Simulation summary

compound & space group & method & result \\
\hline
Sr2Ir3O8 & C2/m & hybrid DFT (HSE06) & calculated E$_g$^dir 1.52 eV \\
BaCd2O3 & Pmmn & hybrid DFT (HSE06) & calculated E$_g$^dir 2.46 eV; calculated band-gap energy (incl. SOC) 1.73 eV \\
As1 Cu1 O4 & C2/c, monoclinic & hybrid DFT (HSE06) & calculated E$_g$^dir 2.69 eV; calculated band-gap energy (incl. SOC) 2.69 eV \\
Cs3 In1 Sb2 & Ibam, orthorhombic & hybrid DFT (HSE06) & calculated E$_g$^dir 1.28 eV; calculated band-gap energy (incl. SOC) 1.17 eV; calculated E$_g$^dir (with SOC) 1.22 eV \\
Ge1 S2 Sr1 & Pmc2$_1$, orthorhombic & hybrid DFT (HSE06) & calculated E$_g$^dir 1.39 eV; calculated band-gap energy (incl. SOC) 1.35 eV \\
Ba2 F3 I1 & P-3m1, trigonal & hybrid DFT (HSE06) & calculated E$_g$^dir 5.89 eV; calculated band-gap energy (incl. SOC) 5.54 eV; calculated E$_g$^dir (with SOC) 5.54 eV \\
CaZnF5 & C2/c & hybrid DFT (HSE06) & calculated E$_g$^dir 1.09 eV \\
KTaS4 & C2/c & hybrid DFT (HSE06) & calculated E$_g$^dir 1.85 eV; calculated band-gap energy (incl. SOC) 1.68 eV; calculated E$_g$^dir (with SOC) 1.85 eV \\
Fe3 Mn3 O16 Te2 & P1, triclinic & hybrid DFT (HSE06) & calculated E$_g$^dir 2.22 eV; calculated band-gap energy (incl. SOC) 2.19 eV \\
Ac2 Ce1 N3 & Cmc2$_1$, orthorhombic & hybrid DFT (HSE06) & calculated E$_g$^dir 1.18 eV \\
C$_7$H$_{14}$ClNO$_6$ & P-1, triclinic & hybrid DFT (HSE06) & calculated E$_g$^dir 5.53 eV; calculated band-gap energy (incl. SOC) 5.52 eV \\
F1 O4 P1 V1 & P-1, triclinic & r²SCAN+U & calculated E$_g$^dir 1.26 eV \\
As1 Ca1 H1 Ni1 O5 & P2$_1$2$_1$2$_1$, orthorhombic & r²SCAN+U & calculated E$_g$^dir 3.13 eV \\
La2 O1 Se2 & Ibam, orthorhombic & hybrid DFT (HSE06) & calculated E$_g$^dir 1.82 eV; calculated band-gap energy (incl. SOC) 1.39 eV; calculated E$_g$^dir (with SOC) 1.78 eV \\
Tl2SrUF8 & Pmmm & hybrid DFT (HSE06) & calculated E$_g$^dir 3.53 eV \\
Hg1 O6 Pb2 S1 & P-1, triclinic & hybrid DFT (HSE06) & calculated E$_g$^dir 3.93 eV; calculated band-gap energy (incl. SOC) 3.69 eV; calculated E$_g$^dir (with SOC) 3.80 eV \\